Simulation summary

When the (110) surface of chalcopyrite AgAlS2 (I-42d) (6.0 Å film) is calculated with PBEsol+D3(BJ) (remark: doubtful: it includes the strain energy of another functional's geometry), the surface energy σ is 0.79 J/m2.
We ran PBE on P-site S in CuPSr (P6$_{3}$/mmc, No. 194) (on 1 of 8 sublattice sites) (remark: doubtful) and found that its density of states within about 0.4 eV of the Fermi energy is 0.225 states/eV per atom.
We ran r2SCAN+rVV10 on the (0001) surface of alpha-quartz silicon(IV) oxide (P3$_{2}$21, No. 154) (7.3 Å thick film) and found that its E$_{vac}$ − E$_{VBM}$ is 8.82 eV. In the lab, SiO2 (amorphous) shows an ionisation energy of 9.4 eV.
When AlAs$_{4}$In$_{4}$P (Cm, No. 8) is calculated with r²SCAN, the calculated widest gap in the density of states around E$_{F}$ is 0.626 eV and the calculated energy of the lowest unoccupied state relative to the highest occupied state is 0.626 eV.